DFT results

Crystal, Symmetry, Case, Functional, Remark, Result
Ga5AlN6, P31m, +2% uniaxial strain along [11-20], GFN1-xTB (tight binding), -, strain energy Es 2.310 meV per atom; uniaxial stress (tension positive) 2.873 GPa
monoclinic Sn2GeSiO8, #6, (001) in-plane biaxial strain of +1.5%, rigid-ion Morse (force field), -, strain energy Es 5.225 meV per atom; average in-plane stress (σxx + σyy)/2 (tensile > 0) 5.306 GPa
trigonal Zn3S2Se, #156, (0001) in-plane biaxial strain of +1.5%, Stillinger-Weber (force field), -, strain energy Es 3.759 meV per atom; average in-plane stress (σxx + σyy)/2 (tensile > 0) 1.943 GPa
layered hexagonal AlN, P63/mmc, +1.5% biaxial strain in the (10-10) plane, rev-vdW-DF2, -, strain energy Es 4.158 meV per atom; average in-plane stress (σxx + σyy)/2 (tensile > 0) 4.409 GPa
monoclinic W2Mo2S7Se, #8, -0.5% strain applied along the [001] axis, MACE-MPA-0+D3(BJ) (machine-learned potential), -, strain energy Es 0.363 meV per atom; uniaxial stress (tension positive) -1.243 GPa
HfZrS4, -, "sheet, +2.4% uniaxial strain along a shortest lattice vector", PBE, -, strain energy Es 4.975 meV per atom; uniaxial membrane stress (negative in compression) 1.684 N/m
orthorhombic YSc6AlN8, #25, [001]–[100] shear strain: +3%, PBE, -, strain energy Es 3.769 meV per atom; shear stress component 3.483 GPa
Nowotny–Juza LiZnP, -, +2.25% strain applied along the [110] axis, PET-MAD-S 1.6 (machine-learned potential), -, strain energy Es 3.288 meV per atom; uniaxial stress (tension positive) 2.902 GPa
palmierite-type Ba3Nb2O8, -, +3% strain applied along the [1-100] axis, PBE, -, strain energy Es 2.700 meV per atom; uniaxial stress (tension positive) 1.624 GPa
tetragonal Ba3ZrTi2O9, #99, +2% strain applied along the [100] axis, rigid-ion Morse (force field), doubtful, strain energy Es 3.507 meV per atom; uniaxial stress (tension positive) 4.036 GPa
monoclinic ZnSiO3, #12, (010) in-plane biaxial strain of -2.4%, vdW-DF2, -, strain energy Es 14.13 meV per atom; average in-plane stress (σxx + σyy)/2 (tensile > 0) -9.159 GPa
GeSi2O6, C222, -1% biaxial strain in the (100) plane, PET-OMat-S (machine-learned potential), -, strain energy Es 1.507 meV per atom; average in-plane stress (σxx + σyy)/2 (tensile > 0) -1.617 GPa
tetragonal Ti2Ru3RhAl2, #123, (001) in-plane biaxial strain of -2%, PBE, doubtful, strain energy Es 16.01 meV per atom
Li2SnF6, P-31m, +1% uniaxial strain along [11-20], SevenNet-0 (machine-learned potential), -, strain energy Es 0.258 meV per atom; uniaxial stress (tension positive) 0.724 GPa
tetragonal ordered AuCl0.5Br0.5, #109, (001) in-plane biaxial strain of -2.4%, PBE, -, strain energy Es 1.952 meV per atom; average in-plane stress (σxx + σyy)/2 (tensile > 0) -0.392 GPa
tetragonal KLaRu2O6, #121, "+1.5% biaxial strain parallel to (001), zero out-of-plane strain", MACE-MPA-0 (machine-learned potential), -, strain energy Es 5.841 meV per atom; average in-plane stress (σxx + σyy)/2 (tensile > 0) 4.830 GPa